First-principles data

| Formula | Space group | System | Method | Remark | Result |
|---|---|---|---|---|---|
| FeRu | Pm-3m | - | PET-OMat-S (machine-learned potential) | not the ground state | compression modulus 183 GPa |
| ordered Si0.5Sn0.5 | R3m | +1.8% shear strain between [1-100] and [11-20] | DFT-PBEsol | - | mean nearest-neighbour distance 2.519 Å; min. Si–1NN distance 2.349 Å; largest Si–ligand distance in the first coordination shell 2.599 Å |